MoS8W3 in No. 187, (0001)-plane biaxial strain: -4.5% by vdW-DF-cx => strain energy E_s 72.93 meV per atom, average in-plane stress (tensile positive) -15.88 GPa
GeO6Si2 in No. 5, ε = +2.4% along [001], all other strain components zero by PBEsol => strain energy E_s 1.798 meV per atom, uniaxial tensile stress (negative in compression) 2.217 GPa
Ca2MnO8Ti2 in No. 12, (001)-plane biaxial strain: -1% by PET-OMat-S (machine-learned potential) => strain energy E_s 1.464 meV per atom, average in-plane stress (tensile positive) -1.897 GPa
LiZnSb in P63mc, +1.2% uniaxial strain along [010] by PET-OMat-S (machine-learned potential) => strain energy E_s 0.496 meV per atom, uniaxial tensile stress (negative in compression) 0.646 GPa
O6Pb2SnZr in No. 38, (100)-plane biaxial strain: -0.75% by PET-OMAD-S (machine-learned potential) => strain energy E_s 1.411 meV per atom, average in-plane stress (tensile positive) -2.172 GPa
FeMnNi3Pd3 in No. 99, -1.5% biaxial strain in (001), no Poisson relaxation by MACE-MPA-0 (machine-learned potential) => strain energy E_s 6.851 meV per atom, average in-plane stress (tensile positive) -5.740 GPa
GaS, two-dimensional crystal, uniaxial strain of +0.8% in the sheet plane, transverse to the shortest primitive vector by PET-OMat-S (machine-learned potential) => strain energy E_s 0.433 meV per atom, uniaxial stress as force per unit width (positive for tension) 0.595 N/m
GeSiTi in No. 43, +0.5% uniaxial strain parallel to [010] by MACE-MPA-0 (machine-learned potential) => strain energy E_s 0.339 meV per atom, uniaxial tensile stress (negative in compression) 1.432 GPa
WMoS4, sheet, +3.2% uniaxial strain along a shortest lattice vector, other dimensions held by GFN1-xTB (tight binding) => strain energy E_s 9.054 meV per atom, uniaxial stress as force per unit width (positive for tension) 2.871 N/m
ZrTi3Si4 in Pm, +3.6% biaxial strain in the (001) plane, other dimensions held by PET-OMAD-S (machine-learned potential) => strain energy E_s 39.56 meV per atom, average in-plane stress (tensile positive) 10.65 GPa
Fe2O6SrZr in No. 44, +1% biaxial strain in (001), no Poisson relaxation by rigid-ion Morse (force field) => strain energy E_s 2.372 meV per atom, average in-plane stress (tensile positive) 3.216 GPa
BiSbTe3, two-dimensional crystal, biaxial in-plane strain ε = -1.5% by PBE+D3(BJ) => strain energy E_s 3.544 meV per atom, mean in-plane 2D stress (positive = tensile) -1.196 N/m